Calculated properties

formula  symmetry  case  functional  remark  result  measured
gallium selenide  -  freestanding sheet  DFT-LDA  -  E_vac − E_VBM 6.04 eV  -
Pt₂FeCr  Pmmm  -  GGA-PBE  -  formation enthalpy -0.27 eV atom⁻¹  -
TiZrBa₂O₆  Fm3̄m  +0.5% biaxial strain in the (001) plane  SCAN  doubtful  harmonic average of the effective mass of holes over crystal directions 1.245 m_0  -
In₅NAs₄  R3m  -  DFT-LDA  -  near-Fermi-level density of states (DOS, window half-width ≈ 0.2 eV) 0.097 states/eV per atom  -
Ni₂SrGe₂O₈  P3̄c1  -  r²SCAN  -  highest spin magnetic moment among all atomic sites 1.980 μ_B  -
RuTiSr₃O₇  I4mm  -  r2SCAN+rVV10  -  near-Fermi-level density of states (DOS, window half-width ≈ 0.4 eV) 0.134 states/eV per atom; spin polarisation in the vicinity of the Fermi level -61.81 %  -
Ta₂W₂GeSi₇  Pm  -  GGA-PBEsol  -  ρ_calc 9.801 g/cm3; ⟨d_NN⟩ 2.629 Å; lattice constant a 4.617 Å; cell length b 4.596 Å; c-axis lattice parameter 7.974 Å; lattice angle β of the conventional cell 90.42 °  -
Al₂CuNi  P4/mmm  -  GGA-PBEsol  -  bulk elastic modulus 152 GPa  -
beta-lead fluoride  -  -  MS2  -  calculated smallest direct gap 4.507 eV  band gap = 5.0 eV (cubic)
ordered FeTe₀.₅Se₀.₅  R3̄m  -  PET-OMat-S (machine-learned potential)  -  Voigt–Reuss–Hill shear modulus 45.50 GPa; Hill-averaged Young's modulus 122.4 GPa; Voigt-Reuss-Hill Poisson ratio ν_VRH 0.345; polycrystalline P-wave velocity 4.902 km/s; v_t (polycrystal) 2.381 km/s; Debye temperature Θ_D from the average sound velocity 313.1 K  -
IrRu₂HfO₈  Pmmm  +4.5% biaxial strain in the (100) plane  GGA-PBE  -  mean atomic volume 12.0 Å3/atom  -
AlFeBi₂O₆  R3̄  +1% biaxial strain in the (0001) plane  GGA-PBE  doubtful  electron effective mass 5.44 m_0  -